DFT results

Sc at the Σ5 (210)[001] symmetric tilt grain boundary in fcc Cu (substituting on the most open Cu site, one solute atom per 0.86 nm²) was studied in DFT-r2SCAN (remark: this method missed its lab check), where its ΔE_seg (bulk Cu substitutional reference, negative = exothermic segregation) equals -0.82 eV.
Within DFT-r2SCAN, Ru at the Cu/TaN coincidence phase boundary, (111) plane of Cu against the Ta-terminated (0001) plane of WC-type TaN (solute on an Cu site 1.1 Å from the interface, one per 0.66 nm², 4:3 cell match, 30° rotation, TaN strain -0.6% and -0.6%) (remark: not checked against measurements; an idealized interface, with no sites tried inside the TaN) is found to have a ΔE_seg (bulk Cu substitutional reference, negative = exothermic segregation) of -0.53 eV.
Within DFT-r2SCAN, S at the Cu(111)‖3C-SiC(111) coincidence interface, SiC being Si-terminated (solute on an Cu site 1.2 Å from the interface, one per 0.72 nm², 13:9 cell match, 13.9° rotation, SiC strain -1.4% and -1.4%) (remark: not checked against measurements; an idealized interface, with no sites tried inside the SiC) is found to have a ΔE_seg (bulk Cu substitutional reference, negative = exothermic segregation) of -1.38 eV.
Within DFT-PBEsol, Ga at the coincidence interface of Cu(111) with Ru(0001) (one solute atom per 0.72 nm², matched at 13:12 surface cells, rotated by 16.1°, Ru strained by -2.7% and -2.7%) (remark: not checked against measurements; an idealized interface, with no sites tried inside the Ru) is found to have a segregation energy at the most stable site, relative to a substitutional site in bulk Cu (negative = favorable segregation) of -0.30 eV.
F at the coincidence interface of Cu(111) with N-terminated TiN(111) (substituting for Cu 1.4 Å from the interface plane, one solute atom per 0.66 nm², matched at 4:3 surface cells, rotated by 30°, TiN strained by -2.4% and -2.4%) was studied in DFT-r2SCAN (remark: not checked against measurements; an idealized interface, with no sites tried inside the TiN), where its ΔE_seg (bulk Cu substitutional reference, negative = exothermic segregation) equals -0.87 eV.